Computed values

We ran DFT (r2SCAN) on an O atom (bonded to 2 In, 1 Ga and 1 Zn; 3.20 Å from the defect) at an O vacancy (charge 0; the missing O was bonded to 1 In, 1 Ga and 2 Zn; nearest metals Ga at 1.8 Å, In at 2.3 Å, Zn at 2.5 Å, Zn at 2.5 Å and Zn at 3.2 Å) in amorphous InGaZnO4 (remark: not checked against measurements; a learned potential made the glass; with the core hole its sign may differ) and found that its O 1s binding energy shift without final-state effects, relative to the O average in the defect-free film is 0.33 eV and its initial-state contribution to the O 1s binding energy shift, referenced to the same atom with no defect present is 0.06 eV. We ran HSE06-D3(BJ)//r2SCAN+rVV10 on the reaction Si-H* + MoO2Cl2 → Si-MoO2Cl* + HCl (ligand exchange on a hydrogen-ended surface) on 4H-SiC(0001), with one H on each top Si atom (0.98 nm² cell) (remark: not checked against measurements; a spin crossing wasn't calculated; on the hexagonally stacked one of this polytype's two terraces; the saddle covers only part of the step) and found that its transition-state energy relative to the adsorbed state is 0.99 eV and its saddle-point energy relative to the separated reactants is 0.55 eV. We ran r2SCAN+rVV10 on rescaled rev-vdW-DF2 geometries on the Al/Ru-terminated RuAl(110) slab with W substituted for one of its top-layer Ru atoms (remark: the same calculation in rev-vdW-DF2 missed its lab check on pure metals; the slab may have a lower magnetic state) and found that its W_Ru defect formation energy with chemical potentials from solid W and solid Ru is 1.02 eV and its segregation energy relative to the equivalent site 4.2 Å below the surface (negative if this site is favored) is -0.31 eV. When a substitutional indium atom next to a carbon interstitial defect in Si (charge -1, Cs symmetry, local vibrational mode: the highest of 3) is calculated with DFT (r2SCAN), the harmonic vibrational frequency shift on substituting ¹³C for the defect's ¹²C is -36.1 cm-1. We ran PBE0-D3(BJ)//ωB97X-D3(BJ) on the gas-phase dissociative ionization e⁻ + FeBr(CO) → Fe(CO) + Br⁺ + 2 e⁻ (remark: not checked against measurements; a ground state's spin is unsure) and found that its 0 K thermochemical limit for the reaction is 16.04 eV. When tetrakis(dimethylamido)hafnium adsorbed on a full inhibitor layer of butanal (bound by butanal → C4H7O* + ½ H2; 5.6 per nm²) on pristine TiN(100) (1.78 nm² cell, gas at 10 Pa) is calculated with transition-state theory on rev-vdW-DF2//r2SCAN+rVV10 (remark: not checked against measurements; with estimated vibrations), the log₁₀ of the equilibrium fractional surface coverage of the undissociated molecule at 250 °C, reactions excluded is -10.4. We ran r2SCAN+rVV10 on BaTiO<sub>3</sub> (perovskite, 8 f.u. cell, 3 Ca in place of Ba) (one quasi-random cell, stress-free, space group Pmm2, pseudocubic axes a ≤ b ≤ c) (remark: not checked against measurements; the perovskite cell's tilts and polarity may come from its cation order) and found that its mean octahedron–anion–octahedron bond angle is 170.9 degrees. We ran hybrid DFT (HSE06) on interstitial F in α-quartz SiO2 (P3221) (in its lowest form at each charge) (remark: the supercell may bias an open shell's anisotropy; not checked against measurements) and found that its (0/-1) charge transition level above the VBM at -1.5% hydrostatic volume change is 2.068 eV, its (0/-1) charge transition level above the VBM at +1.5% hydrostatic volume change is 2.049 eV, its ε(0/-1) − E<sub>VBM</sub> at +2% biaxial (001) strain is 2.017 eV, its ε(0/-1) − E<sub>VBM</sub> for the lowest-energy orientation under [100] uniaxial stress at -1% strain is 2.060 eV and its ε(0/-1) − E<sub>VBM</sub> for the lowest-energy orientation under [100] uniaxial stress at +1% strain is 2.029 eV. We ran r2SCAN-D4//PBE0-D3(BJ) on the gas-phase reaction BaCp2 + H2O → BaCp(OH) + CpH (remark: not checked against measurements; the saddle lies below the separated products; the barrier from the reactants' complex may be much higher) and found that its ΔH‡ (298 K), one step, relative to separated reactants is 6.5 kJ mol⁻¹. We ran scalar-relativistic r2SCAN on a free pair of neutral boron and magnesium atoms (lowest electronic state found) and found that its E(HOMO) at a distance of 0.07 Å is -7.75 eV, its E(HOMO) at a distance of 0.1 Å is -7.42 eV, its E(HOMO) at a distance of 0.125 Å is -7.29 eV, its E(HOMO) at a distance of 0.15 Å is -7.22 eV, its E(HOMO) at a distance of 0.2 Å is -7.12 eV and its E(HOMO) at a distance of 0.25 Å is -5.87 eV. We ran optB88-vdW//rev-vdW-DF2 on POF<sub>3</sub> on the (111) surface of rhodium (remark: the same calculation in rev-vdW-DF2 missed its lab check; some starts fell apart, so it may be short-lived) and found that its E<sub>ad</sub> (negative = bound) is -0.52 eV and its formation energy (gas-phase reference states: H<sub>2</sub>O, PH<sub>3</sub>, HF, H<sub>2</sub>) is -2.43 eV. When the aqueous half-reaction [Ti(H2O)7]⁴⁺ + e⁻ ⇌ [Ti(H2O)6]³⁺ + H2O is calculated with r2SCAN-D4/SMD//B3LYP-D4 with 12 explicit outer waters (remark: the method's mean absolute error on like measurements is 0.30 V), the standard half-cell reduction potential versus SHE is 0.58 V. When a missing oxygen atom in m-HfO<sub>2</sub> (on the O site with 4 Hf neighbours at a mean 2.20 Å, net spin 1 μB at charge -1 and 2 μB at charge -2) is calculated with DD-r2SCAN (remark: the spin is unsure; the host also self-traps holes; such values missed their lab check), the E<sub>em</sub> for hole capture at q = -2 (vertical, if radiative) is 5.38 eV. When the RuO<sub>4</sub>/β-Si<sub>3</sub>N<sub>4</sub>(0001) adsorption system with site densities of 6.0 per nm² for OH and 6.0 per nm² for NH (coverage 0.67 per nm², intact) is calculated with rev-vdW-DF2//r2SCAN+rVV10 (remark: not checked against measurements; the surface is metastable, as it has a lower form), the energy of adsorption, negative when adsorption is favorable is -0.33 eV. When SiB3 (Imma) is calculated with rev-vdW-DF2, the V/N is 10.2 Å^3/atom. When a Zn atom (bonded to 4 O at 1.97 to 2.05 Å) in In-Zn-O in the amorphous phase (In:Zn at. ratio 1:1) (defect-free, quenched sample 1) is calculated with DFT (r2SCAN) (remark: such values missed their lab check; a learned potential made the glass), the ⁶⁷Zn quadrupole coupling constant (C_Q) is 29.5 MHz and the η (EFG) is 0.44. When the surface reaction H<sub>2</sub>O* + F* ⟶ HF* + OH* on the Mo(110) slab is calculated with harmonic transition-state theory on r2SCAN+rVV10//rev-vdW-DF2 (remark: the same calculation in rev-vdW-DF2 missed its lab check on barriers), the log10 of the forward rate constant in s⁻¹ at 200 °C, per site at unit coverages is 7.1, the log10 of the forward rate constant in s⁻¹ at 300 °C, per site at unit coverages is 8.1, the log10 of the forward rate constant in s⁻¹ at 400 °C, per site at unit coverages is 8.8 and the log10 of the reverse rate constant in s⁻¹ at 300 °C, per site at unit coverages is 10.2. We ran hybrid DFT (HSE06) on an interstitially incorporated H<sub>2</sub> molecule in amorphous gallium-zinc oxide (Ga:Zn molar ratio of 2:1) (Fermi level at the conduction band minimum, against H2 gas) (remark: a learned potential made the glass; not checked against measurements) and found that its standard deviation in the energy of formation of non-dissociated H<sub>2</sub> across sites adjoining voids (net charge 0) is 0.10 eV. We ran TASK on r2SCAN+rVV10 geometries on a polar Pca2_1 Hf<sub>0.5</sub>Zr<sub>0.5</sub>O<sub>2</sub>(001) slab between the (110) faces of two molybdenum electrodes shorted together (8 cation planes thick, ordered alloy, bcc Mo strained to fit the film, abrupt single-domain model, polarization counted from cubic fluorite, with 1/2 O added for each outermost cation at its top interface, at the top electrode) (remark: the same calculation in r2SCAN+rVV10 missed its lab check; includes any change in the interface's bonding) and found that its Δφ<sub>Bn</sub> on switching P from pointing toward the electrode to pointing away from it is -0.08 eV. We ran PBE0-D3(BJ)//ωB97X-D3(BJ) on the gas-phase dissociative electron attachment e⁻ + WOCl4(AsH3) → WCl4(AsH3)⁻ + O (remark: not checked against measurements) and found that its 0 K thermochemical limit for the reaction is 3.53 eV. When layered hexagonal (held flat) Zn0.67Mg0.33O with Ge on 2.08% of the cation sites and compensating vacancies on 2.08% of the cation sites (stress-free, one quasi-random Zn30Mg16GeO48 cell) is calculated with r2SCAN+rVV10, the effective coordination number of oxygen is 4.5 and the mean bond length around O is 2.023 angstrom. When S at a subsurface interstitial site of Si-terminated CoSi<sub>2</sub>(111) (2.0 S atoms/nm², most stable site 2.58 to 5.16 Å deep) is calculated with RPBE on rescaled rev-vdW-DF2 geometries (remark: the same calculation in rev-vdW-DF2 missed its lab check on pure metals; the thin clean slab is slightly more stable with its upper planes slid; metastable, as a structure with a displaced host atom lies over 1 eV lower), the absorption energy (μ_S = E(H<sub>2</sub>S) − E(H<sub>2</sub>), gas-phase references, exothermic negative) is 3.55 eV and the ΔE relative to on-surface S is 4.24 eV. We ran ωB97X-D3(BJ) on the gas-phase oxidative addition Ru(Me-amd)2(CO) + NH3 → RuH(Me-amd)2(NH2)(CO) (Me-amd: N,N'-dimethylacetamidinate) and found that its Ru partial charge in the first reactant (Hirshfeld scheme) is 0.47 e, its r(N-H) for the reacting bond of reactant 2 is 1.01 angstrom, its Mayer bond order of the reacting N-H bond in the second reactant is 1.00 and its net atomic charge of N in the second reactant from Hirshfeld analysis is -0.33 e. We ran DFT (r2SCAN) on an O atom (neighbours Zn at 1.88 Å (which has 4 O), Zn at 2.01 Å (4 O), In at 2.16 Å (4 O), In at 2.21 Å (5 O); 3.21 Å from the defect) at an O vacancy (charge +1; the missing O was bonded to 1 In, 1 Ga and 1 Zn; nearest metals In at 2.1 Å, Zn at 2.2 Å, Ga at 2.5 Å, Zn at 3.4 Å and Zn at 3.5 Å) in amorphous mixed oxide of indium, gallium and zinc in the atomic proportions 2:1:2 (remark: not checked against measurements; a learned potential made the glass; it may ionize in a larger cell; this form is never the stable one in HSE06) and found that its one-third of the trace of the ¹⁷O hyperfine tensor is -70.3 MHz, its ¹⁷O hyperfine tensor eigenvalue closest to zero is -61.4 MHz, its ¹⁷O hyperfine tensor eigenvalue of second-largest magnitude is -61.4 MHz and its ¹⁷O HFC tensor principal value of greatest magnitude is -88.1 MHz. When the gas-phase dissociative electron attachment e⁻ + GeH(OMe) → Ge(OMe) + H⁻ is calculated with r2SCAN-D4//ωB97X-D3(BJ) (remark: not checked against measurements), the 0 K thermochemical limit for the reaction is 2.16 eV. When oxygen-deficient tetragonal Hf<sub>0.5</sub>Zr<sub>0.5</sub>O<sub>2</sub> (P42/nmc), 1.56% of O sites vacant with no charge compensation (clamped to the polar phase's (111) plane at 0% biaxial strain, in its own lowest orientation, one quasi-random Hf16Zr16O63 cell) is calculated with DFT (LDA) (remark: not checked against measurements), the direction-averaged optical permittivity is 5.64. When 2H-MoS<sub>2</sub>:As (P63/mmc, 6.25% S-site substitution, [As] = 2.3×10²¹ cm⁻³) (bulk layered crystal, periodic array of neutral dopants, at the undoped r2SCAN+rVV10 lattice, no spin-orbit coupling) is calculated with HSE06 on r2SCAN+rVV10 geometries (remark: this method missed its lab check; the band is ill-defined at some k-points; the mass is rough, as the band is strongly mixed), the optical effective mass of holes m*<sub>opt</sub> is 0.913 m_e and the bare plasma energy is 1.87 eV. When an extra Ca atom in organosilicate glass (SiCOH) with CH<sub>2</sub> as a quarter of its bridges (charge 0, mean over cells' lowest sites) is calculated with HSE06 on r2SCAN geometries (remark: not checked against measurements; the glass is a bond-switching model), the solution energy relative to a free Ca atom is -1.58 eV. When C on O's site next to C on O's site in monoclinic ZrO2 (P21/c) (charge -2, at a 4-fold site of O and a 3-fold site of O, C1 symmetry, atom: one of the defect's two C, with 1 C and 4 Zr as neighbours) is calculated with DFT (r2SCAN), the largest eigenvalue of the on-site force-constant matrix (all other atoms held fixed) is 26.3 eV/Å², the self-force constant along the middle principal axis with the rest of the lattice frozen is 23.3 eV/Å² and the self-force constant along the softest principal axis with the rest of the lattice frozen is 12.9 eV/Å². When a C atom (in C3H7Si; bonded to 2 H and 2 C) of reacted Si(nPr)Cl3 (split into C3H7Si (on W) and 3 × Cl (on W)) on bare W(110) (coverage 0.88 per nm²) is calculated with r2SCAN on r2SCAN+rVV10 geometries (remark: other products may be lower; a charge-transfer final state, so the main line may lie higher), the Bader charge on core-ionised C, counting the hole's positive charge is -1.05 e and the change in adsorbate Bader electron population from the ground state to the core-hole state (overestimates electron transfer) is 0.69. We ran LAK + Boltzmann transport with a constant mean free path on arsenopyrite-type CoSb<sub>2</sub> (r2SCAN structure, axes b < a < c) (remark: the same calculation in r2SCAN missed its lab check; its Fermi surface is small, so slight doping could change this greatly; a component's sign depends on the scattering that is assumed) and found that its direction-averaged ordinary low-field Hall coefficient R<sub>H</sub> at 295 K (negative for electrons) is 77.0 ×10⁻¹⁰ m³/C. When a surface O atom (bonded to 2 Si of the adsorbate; 1.8 Å above the adsorbate-free surface's top heavy atom) beside reacted Si2Cl6 (split into Cl2Si (on Ir and O), Cl3OSi (with O from the slab, on Ir) and Cl (on Ir)) on (111) surface of iridium with 25% of its fcc hollows occupied by oxygen in a 2×2 superstructure (coverage 0.98 per nm²) is calculated with PBEsol ΔSCF on r2SCAN+rVV10 geometries (remark: its lab check passed, but had no case like this; other products may be lower), the O 1s binding energy (referenced to the Fermi level, calibrated to one measured line) is 531.86 eV.